Simulation summary

Crystal	Space group	Case	Functional	Remark	Result
Au3Bi5Sb	P31m, No. 157	(10-10) surface plane, 5.9 Å slab	DFT (PBEsol)	-	calculated electronic band gap 0.00 eV
Hf6C3N2O	C2/m, No. 12	(100) surface plane, 20.5 Å slab	MS-B86bl	-	vacuum work function 2.22 eV
RuCu2Al3	P4/mmm	-	WC	doubtful	density of electronic states g(E) within roughly 0.4 eV on either side of the Fermi level 0.234 states/eV per atom
YTl2InBr6	R3, No. 146	cadmium-for-indium substitution (Cd_In), 1 in every 4 substituted	PET-OMat-S (machine-learned potential)	-	substitution energy 1.03 eV